We ran HSE06 + spin-orbit coupling on p-type transport in beta-zinc diphosphide and found that its Seebeck coefficient S at T = 900 K and doping concentration 1e+18 cm⁻³ is 644 μV/K, its Seebeck coefficient S at T = 900 K and doping concentration 1e+19 cm⁻³ is 446 μV/K, its Seebeck coefficient S at T = 900 K and doping concentration 1e+20 cm⁻³ is 253 μV/K and its Seebeck coefficient S at T = 900 K and doping concentration 1e+21 cm⁻³ is 92 μV/K.